Calculated properties

DFT (r2SCAN) run on Nd2O2(O2) (space group C2/m) finished: mean atomic volume = 15 A^3/atom
r2SCAN+U run on SrTiF₆ (strontium titanium fluoride) (space group No. 163) finished: ρ_calc = 3.17 g/cc, energy relative to competing phases = 12 meV atom⁻¹
r2SCAN+rVV10 run on Rb3CuSnO5 (space group P21/m) finished: magnetic moment = 0.0 μ_B/atom
r2SCAN+rVV10 run on HfZr₂I₆ (hafnium zirconium iodide) (space group No. 12) finished: E_f = -1.0 eV atom⁻¹
DFT (r2SCAN) run on HgCs₂SiF₆ (space group No. 225) finished: E_f = -3.0 eV atom⁻¹
hybrid DFT (HSE06) run on Fe₃Se₄ (iron selenide) (space group No. 25) finished: theoretical direct gap E_g^dir = 1.23 eV
r2SCAN+U+rVV10 run on KMnF4 (space group C2/m) finished: ρ_calc = 3.21 g/cc
r2SCAN+U+rVV10 run on Rb₂LiMoCl₆ (rubidium lithium molybdenum chloride) (space group No. 187) finished: maximum atomic magnetic moment μ_max = 2.05 μ_B, magnetic polarization J = 0.00 T, min(E_non-FM) − E_FM = -53 meV per magnetic atom
DFT (r2SCAN) run on Nb-Fe-Al compound NbFe₃Al₆ (space group No. 25) finished: mean atomic volume = 13 A^3/atom
DFT (r2SCAN) run on Mn (space group No. 63) finished: maximum atomic magnetic moment μ_max = 3.78 μ_B, magnetic polarization J = 0.00 T, unsigned degree of spin polarisation at E_F = 0.0 %, min(E_non-FM) − E_FM = -213.3 meV per magnetic atom; vs experiment: Mn (α, I-43m): ordered moment = 0.5 μB (for Mn, neutron diffraction)
DFT (PBE) run on CsGeIO₆ (space group No. 149) finished: mean atomic volume = 18 A^3/atom
DFT (r2SCAN) run on BiBa₂At (space group No. 166) finished: E_f = -1.5 eV atom⁻¹